Computed values

monoclinic AgZrPO5 (C2/c) by r2SCAN (remark: doubtful) => directionally averaged hole effective mass (harmonic mean) 6.576 m_e
trigonal Bi2Te3 (P-3m1), +2% biaxial strain in the (0001) plane by LDA => directionally averaged hole effective mass (harmonic mean) 0.348 m_e [experimental value: unstrained Bi2Te3 (R-3m): hole mass 0.21 m_e (300 K)]
orthorhombic Y2ScInN4 (Cmmm) by PBEsol => directionally averaged hole effective mass (harmonic mean) 0.365 m_e, Voigt–Reuss–Hill shear modulus 116.5 GPa, Young's modulus (Voigt–Reuss–Hill average) 286.6 GPa, Poisson's ratio (Voigt–Reuss–Hill average) 0.230, speed of sound (longitudinal, polycrystalline) 7.322 km/s
monoclinic B6P5As (Cm), +1.12% shear strain between [001] and [010] by r2SCAN => directionally averaged hole effective mass (harmonic mean) 0.265 m_e, strain energy per atom 0.810 meV per atom, shearing stress 1.936 GPa
monoclinic SrCaZr3O8 (Cm) by LDA (remark: doubtful) => directionally averaged hole effective mass (harmonic mean) 2.034 m_e
orthorhombic BN (Fmm2), +4.5% shear strain between [100] and [010] by r2SCAN+rVV10 => directionally averaged hole effective mass (harmonic mean) 0.916 m_e, strain energy per atom 0.733 meV per atom, shearing stress 0.589 GPa
monoclinic C5FeO5 (C2/c), at 4 GPa by optB86b-vdW (remark: doubtful) => directionally averaged hole effective mass (harmonic mean) 5.205 m_e
Cd2HgZnS4 (Pm), +1.5% biaxial strain in the (001) plane by LDA => directionally averaged hole effective mass (harmonic mean) 0.302 m_e, strain energy per atom 2.934 meV per atom, average of the two in-plane principal stresses (tension taken as positive) 1.360 GPa
rhombohedral C3H12BN (R3m) by HSE06+D3(BJ) (remark: doubtful) => directionally averaged hole effective mass (harmonic mean) 3.307 m_e
monoclinic C3H5AuFN (P21/m) by r2SCAN+D3(BJ) (remark: doubtful) => directionally averaged hole effective mass (harmonic mean) 2.138 m_e
InAl2P2Sb (Cm) by vdW-DF-cx (remark: doubtful) => directionally averaged hole effective mass (harmonic mean) 0.217 m_e
tetragonal Ba2AgSbO6 (I4/m), -1.2% uniaxial strain along [001] by HLE17 => directionally averaged hole effective mass (harmonic mean) 2.227 m_e